Simulation summary

* SiO2/4H-SiC(1-100), added C atom (bonded to 1 O at 1.13 Å and 1 C at 1.33 Å with an angle of 174°; 1.0 Å into the amorphous SiO2 from the interface) at interstitial C (charge 0; 1.0 Å into the amorphous SiO2 from the interface) in a stack: HSE06 (remark: one small model of the interface; includes a wider rearrangement of the stack; atoms move off their sites) intrinsic-atomic-orbital (IAO) charge of C (ground state) 0.55 e